{"formula": "a-InZnO (In:Zn = 1:3)", "case": "O atom (bonded to 1 In and 2 Zn; 2.72 Å from the defect) at interstitial H (charge +1; as a hydroxyl; nearest metals Zn at 2.2 Å, Zn at 2.5 Å, In at 2.7 Å, In at 2.8 Å and Zn at 2.8 Å)", "xc": "HSE06 on r2SCAN geometries", "remark": "such values missed their lab check; a learned potential made the glass", "quadrupole coupling C_Q of ¹⁷O [MHz]": 3.65}